W in Im-3m, constant hydrostatic P = −2 GPa, tension ∥ [111], other σ_ij relaxed, σ and ε referenced to the state under P alone; DFT-r2SCAN; distance between the W-W neighbours that the load stretches most (at 27.5% tensile strain) 3.504 Å; distance between the W-W neighbours that the load stretches most (at 30% tensile strain) 3.573 Å